gaseous AlMe2(NSi2H6) (name: (disilylamido)dimethylaluminium) was studied in ωB97M-V//ωB97X-D3(BJ), where its aluminum 3p content of the orbital containing the added electron in the relaxed negative ion equals 51 %, its aluminum 3s content of the orbital containing the added electron in the relaxed negative ion equals 18 %, its hydrogen 1s content of the orbital containing the added electron in the relaxed negative ion equals 6 %, its carbon 2p content of the orbital containing the added electron in the relaxed negative ion equals 5 %, its contribution from outside the free atoms' occupied shells to the extra electron's orbital in the optimised anion equals 10 % and its RMS radius of the excess-electron orbital in the relaxed anion equals 2.3 Å.

The O-F pair (O_i–F_i) in 4H-silicon carbide (space group P6_3mc) (4H polytype, charge +1, Cs symmetry, atom: the defect's F, with 1 C and 1 Si as neighbours) was studied in r2SCAN, where its single-atom spring constant k_max along the stiffest direction with all other atoms clamped equals 27.2 eV/Å², its intermediate principal value of the onsite force-constant tensor Φii (all other atoms clamped) equals 17.5 eV/Å² and its on-site force constant along the softest direction (all other atoms fixed) equals 13.5 eV/Å².

MoO2Cl2 adsorbed on a full inhibitor layer of butylphosphonic acid (bound by BuPO3H2 → PC4H10O3* + ½ H2; 5.4 per nm²) on clean W(110) (1.48 nm² cell) was studied in transition-state theory on optB88-vdW//r2SCAN+rVV10 (remark: not checked against measurements; the adsorbed precursor is ionized, so this holds only at about one per cell; with estimated vibrations), where its Ea(molecular desorption, 400 °C) in the Arrhenius rate law equals 0.98 eV, its decadic logarithm of the molecular desorption rate constant in s⁻¹ at 250 °C equals 6.9, its decadic logarithm of the molecular desorption rate constant in s⁻¹ at 400 °C equals 9.1 and its decadic logarithm of the molecular desorption rate constant in s⁻¹ at 550 °C equals 10.4.

a freestanding ZrO2 membrane with (110) faces and 8 cation layers, derived from the polar oIII polymorph (Pca2_1) (polar axis c, with 3 NH3 taken up on each face per 37 Å² cell) was studied in PBEsol on r2SCAN+rVV10 geometries (remark: not checked against measurements; some molecules are loosely bound and turn easily; sensitive to the arrangement of H), where its absolute value of the vacuum-level discontinuity across the film equals 0.01 eV.

Within ωB97M-V without VV10//ωB97X-D3(BJ), gaseous NiOCl (name: chlorooxonickel) (remark: not checked against measurements) is found to have an orientationally averaged static electronic polarizability of 6.75 Å³.

Within LAK on r2SCAN geometries, an O atom (bonded to 2 In and 2 Ga; 2.66 Å from the defect) at an O vacancy holding one H (charge +1; as H on metal; the missing O was bonded to 2 In and 2 Ga; nearest metals Ga at 1.8 Å, In at 2.1 Å, Ga at 2.3 Å, In at 2.5 Å and In at 3.6 Å) in a-InGaZnO4 cooled at a rate of 270 × 10¹² K/s (remark: such values missed their lab check; a learned potential made the glass) is found to have an oxygen-17 quadrupolar coupling C_Q of 3.97 MHz.

Within r2SCAN on r2SCAN+rVV10 geometries, an N atom (in N2, which has no bond to the surface; bonded to N; one of 2 alike) of reacted N2O (split into N2 (with no bond to the surface) and O (on Si)) on Si(100)-(2×1) with two F atoms per dimer, one at each end (coverage 0.85 per nm²) (remark: other products may be lower) is found to have a Bader atomic charge q(N) in the electronic ground state of 0.10 e.

Within HSE06, isolated scandium adatom on an unsupported 2H-WS2 monolayer (remark: such sites, shapes and spins missed their lab check) is found to have a μ_spin, net, at charge -1 of 0.0 μ_B, a nearest-neighbor distance of the Sc atom (to S) in the -1 charge state of 2.29 Å, a h_Sc above the outer atomic plane (q = -1) of 1.22 Å and a Bader charge of the Sc atom in charge state -1 of 1.48 e.

D022 Al3Ta (space group I4/mmm) (D022 structure) was studied in PBEsol + Boltzmann transport (remark: the same calculation in r2SCAN missed its lab check), where its electron-phonon resistivity at 295 K along [100] equals 23.4 μΩ cm, its ρph along the c axis at 295 K equals 23.1 μΩ cm and its ρph,avg at 295 K (average over directions) equals 23.3 μΩ cm.

Interstitial Zn in zinc-blende InSb (space group F-43m) was studied in HSE06 (remark: an unsure finite-size correction; a lower state may be missing; spin-orbit coupling matters here, and is left out; a less sure level; a charge may not be stable; this method missed its lab check), where its double donor level (2+/+) above Ev equals 0.18 eV and its double donor level (2+/+) below Ec equals 0.18 eV.

Within r2SCAN+rVV10, the reaction [C5H7O2]* + Ru(EtCp)2 → EtCp* + [C5H7O2]Ru(EtCp)* (Ru(EtCp)2 = bis(ethylcyclopentadienyl)ruthenium) at a full inhibitor layer of acetylacetone (enol) (bound by Hacac + OH* → C5H7O2* + H2O; 2.8 per nm²) on Cu native-oxide surrogate, Cu2O(100) with 5.6 bridging OH per square nanometer (1.43 nm² cell) (remark: not checked against measurements) is found to have a reaction energy from the separated reactants to the adsorbed products of 1.86 eV.

the N-for-O substitution in amorphous In-Ga oxide with 2 In to every 1 Ga (charge -1, as a nitride ion, with N bonded to Ga at 1.87 Å, Ga at 1.89 Å, In at 2.14 Å, In at 2.26 Å) was studied in r2SCAN (remark: a learned potential made the glass), where its largest harmonic vibrational wavenumber with only the defect atoms free to move equals 738 cm-1 and its Bader charge on that N atom equals -1.61 e.

A Ga atom (with a share of the trapped electrons; neighbours O at 1.87, 2.00, 2.04 and 2.08 Å; nearest metal In at 2.64 Å; 1.99 Å from the defect) at an O vacancy (charge 0; the missing O was bonded to 1 In and 2 Ga; nearest metals Ga at 2.0 Å, In at 2.0 Å, Ga at 2.7 Å, Ga at 3.2 Å and In at 3.5 Å) in a-InGaO (In:Ga = 3:1) was studied in LAK on r2SCAN geometries (remark: such values missed their lab check; a learned potential made the glass), where its ⁷¹Ga quadrupole coupling constant (C_Q) equals -11.5 MHz and its asymmetry parameter of the nuclear quadrupole interaction equals 0.11.

Within optB88-vdW//rev-vdW-DF2, the reaction Rh(acac)(CO)2(g) + 27/2 H2O2(g) → Rh(s) + 7 CO2(g) + 17 H2O(g) (acac: acetylacetonate) (remark: this method missed its lab check, putting depositions too far uphill) is found to have an electronic energy change of the reaction, ΔE of -42.08 eV, a ΔG at 200 °C with each gas at 1 bar of -48.33 eV, a ΔG at 300 °C with each gas at 1 bar of -49.56 eV and a ΔG at 400 °C with each gas at 1 bar of -50.76 eV.

The reaction N-H* + MoCp2H2 → N-MoH2(C5H5)* + CpH (MoCp2H2 = bis(cyclopentadienyl)dihydridomolybdenum) on amorphous Si3N4, surface groups: 4.3 NH2/nm² + 4.3 NH/nm² (1.16 nm² cell, gas at 10 Pa) was studied in transition-state theory on rev-vdW-DF2//r2SCAN+rVV10 (remark: not checked against measurements; its edge-sharing tetrahedra may be unusually reactive; one patch of a glass that a learned potential made; the slab has a lower form), where its Ea for desorption of the gaseous product (Arrhenius, 250 °C) equals 1.01 eV and its log10(k_des/s⁻¹) of the gaseous product at 250 °C equals 9.1.

Within scalar-relativistic PBE0, an isolated Pd⁰–Bi⁰ atom pair (lowest electronic state found, classical scattering by the repulsive part of the potential, by centre-of-mass energy) (remark: not checked against measurements) is found to have a diffusion cross section at 100 eV of 5.77 Å², a diffusion cross section at 300 eV of 3.82 Å², a diffusion cross section at 1000 eV of 2.20 Å² and a diffusion cross section at 3000 eV of 1.24 Å².

gaseous Et2S (name: diethyl sulfide) was studied in PBE0-D3(BJ)//ωB97X-D3(BJ), where its IP_vert equals 8.30 eV and its IE_ad equals 8.15 eV.

Within transition-state theory on ωB97M-V//r2SCAN+rVV10, the etch step (*O)2SiF2 + HF(g) → (*O)SiF3 + *OH (HF breaking the Si-O back bond) on α-quartz SiO2(0001) with 9.7 OH per nm², all in geminal Si(OH)2 pairs (1.44 nm² cell) (remark: r2SCAN+rVV10 missed its lab check on barriers; a higher saddle may lie on the way) is found to have a log10 of the pseudo-first-order rate constant in s⁻¹ per free site, from the gas at 1 Torr and 250 °C of -6.7, a log10 of the pseudo-first-order rate constant in s⁻¹ per free site, from the gas at 1 Torr and 600 °C of -3.1, a log10 of the kinetic constant in s⁻¹ for the adsorbed molecule passing over the barrier at 25 °C of -13.5, a log10 of the kinetic constant in s⁻¹ for the adsorbed molecule passing over the barrier at 250 °C of -2.5 and a log10 of the kinetic constant in s⁻¹ for the adsorbed molecule passing over the barrier at 600 °C of 3.3.

Within transition-state theory on optB88-vdW//r2SCAN+rVV10, the reaction AlHMe2 → AlHMe* + Me* (AlHMe2 = hydridodimethylaluminium) on clean Cu(111) (0.88 nm² cell, gas at 10 Pa) (remark: r2SCAN+rVV10 missed its lab check on sticking probabilities; with estimated vibrations) is found to have a base-10 logarithm of the unimolecular rate constant from the adsorbed state in s⁻¹ at 250 °C of 7.2.

the reaction Al(acac)(CH3)* → Al(acac)* + CH3* on Al-terminated θ-CuAl2(001) (acac: acetylacetonate) was studied in harmonic transition-state theory on RPBE//rev-vdW-DF2 (remark: the surface itself rearranges), where its log10 of the reverse reaction rate per site in s⁻¹ at unit coverages and 300 °C equals 11.3.

Within ωB97M-V//PBE0-D3(BJ), the gas-phase reaction SnMe3(NEtMe) → SnHMe3 + MeN=CHMe (remark: not checked against measurements) is found to have an enthalpy of activation, ΔH‡, at T = 298 K for one step of 243.1 kJ mol⁻¹, a one-step activation free energy at 298 K and 1 bar of 245 kJ mol⁻¹, a one-step activation free energy at 500 K and 1 bar of 245 kJ mol⁻¹ and a one-step activation free energy at 700 K and 1 bar of 245 kJ mol⁻¹.

Within scalar-relativistic r2SCAN, an isolated pair of neutral H and Ga atoms (lowest electronic state found) is found to have an E_HOMO at R = 1.2 Å of -4.80 eV and an E_HOMO at R = 1.3 Å of -4.93 eV.

A Cl atom (in Cl3Hf; bonded to Hf; accepting an H bond from O; one of 3 alike) of the adsorbed product of the step O-H* + HfCl4 → O-HfCl3* + HCl on Si0.5Ge0.5(100) with every Si–Ge dimer saturated by OH (on Si) and H (on Ge), adjacent dimers in a row oppositely oriented (coverage 0.82 per nm²) was studied in HSE06 ΔSCF on r2SCAN+rVV10 geometries (remark: not checked against measurements; one random arrangement of the alloy; the product may have lower forms), where its ΔBE(Cl 2p3/2) vs. Cl bonded to Hf in HfCl4(g) equals -1.65 eV.

acetylacetone (enol) adsorbed on bare Co(0001) (coverage 1.19 per nm², intact) was studied in vdW-DF2 (remark: the same calculation in r2SCAN+rVV10 missed its lab check), where its adsorption energy, negative when adsorption is favourable equals -0.11 eV.